Computed values

r2SCAN+rVV10 gives a surface Ru atom (bonded to 3 H and 9 Ru, and to In of the adsorbate; 0.1 Å above the adsorbate-free surface's top heavy atom) beside intact adsorbed InCl3 on Ru(0001) with one fcc-bound H atom per top-layer Ru atom (coverage 0.99 per nm²) a shortest bond length Ru-H of 1.78 Å, a longest bond length Ru-H of 1.79 Å, a shortest bond length Ru-Ru of 2.67 Å, a longest bond length Ru-Ru of 2.72 Å and a bond length Ru-In (to the adsorbate) of 2.90 Å.